{"formula": "WRu2Ni3Al4", "sg": "P4mm", "case": "+3% uniaxial strain along [110], other dimensions held", "xc": "MS0", "DOS within ~0.2 eV of E_F [states/eV per atom]": 0.591}
{"formula": "Sr2Pd4As3Sb", "sg": "P-4m2", "xc": "r²SCAN", "volume [Å³/atom]": 20.8}